DFT results

AlBr₆Cs₂Na (space group Fm3̄m) by time-dependent LDA → main peak of electron energy loss by TDDFT 19.6 eV
AlCl₆Rb₃ (space group Fm3̄m) by time-dependent LDA → main peak of electron energy loss by TDDFT 23.4 eV
B19 MoRh by time-dependent r2SCAN → main peak of electron energy loss by TDDFT 27.5 eV
LiOsP (space group P4/nmm) by time-dependent LDA → main peak of electron energy loss by TDDFT 21.6 eV